{"formula": "F11Pu2Y", "sg": "Ibam", "xc": "r²SCAN+U", "nearest neighbours (Pu–F) [Å]": 2.17, "nearest neighbours (Y–F) [Å]": 2.27}